Compound  Space group  Case  Theory  Remark  Result
CeCo2P2  I4/mmm  neutral Ce vacancy, 25-atom cell  OFR2  -  density of states within about 0.4 eV of the Fermi level 0.971 states/eV per atom; spin polarisation near the Fermi level -13.40 %; net spin moment of the cell 6.014 μB; largest spin moment on one atom 0.749 μB
FePt2Pd2Ni3  P2/m  -  DFT-PBEsol  -  energy of formation -0.03 eV per atom
ZrSnS$_3$Se  Cm, No. 8  2D form, 1 layer  HSE06+D3  -  cleavage energy 0.21 J/m²
Ni$_5$Si (0 1 0)  Pmmn, No. 59  10.9 Å film  WC  doubtful: it includes the strain energy of another functional's geometry  surface energy 2.89 J/m²
In$_3$GaP$_2$Sb$_2$  Pm, No. 6  neutral P-site vacancy (next to 2 Ga and 2 In), 32-atom cell, from the pure elements  r²SCAN+D3(BJ)+SOC  doubtful: it includes the strain energy of another functional's geometry  defect formation energy 1.53 eV
Ti$_2$AlN MAX phase (10$\bar{1}$0)  -  10.3 Å film  DFT-PBEsol  -  work function 3.84 eV
MgLaNO  Pca2$_1$, No. 29  Sb atom occupying a Mg lattice site, 1 in 8  DFT-HSE06  -  calculated widest gap near the Fermi level 1.601 eV; calculated gap between filled and empty levels 0.610 eV; net spin moment of the cell 1 μB; largest spin moment on one atom 0.068 μB
ordered Mg$_{0.5}$Cd$_{0.5}$S  Pmc2$_1$, No. 26  -  PET-OMat-S (machine-learned potential)  -  energy of formation -1.04 eV per atom
Sr$_3$MgCu$_3$  P2$_1$/m, No. 11  neutral Sr-site vacancy (6-fold site), 28-atom cell, from the pure elements  SG4  doubtful: it includes the strain energy of another functional's geometry  defect formation energy 1.97 eV
K$_2$B$_2$S$_7$  P$\bar{1}$, No. 2  neutral K-site vacancy, 44-atom cell, from the pure elements  DFT-r2SCAN  -  defect formation energy 3.92 eV
Hf$_2$CrIn (1 1 0)  P4/mmm, No. 123  4.6 Å film  DFT-PBEsol  -  calculated band gap 0.00 eV
AuIn2Sn2Sb  R-3m  (11-20) surface, 10.7 Å film  DFT-r2SCAN  doubtful  density of states within about 0.2 eV of the Fermi level 0.492 states/eV per atom